{"compound": "Au3RbK2Sb2", "space_group": "R3m, No. 160", "method": "PBE", "remark": "doubtful: it includes the strain energy of another functional's geometry", "excess enthalpy over a mechanical mixture of R-3m Rb3Au3Sb2 and R-3m K3Au3Sb2 [meV atom⁻¹]": 10.37}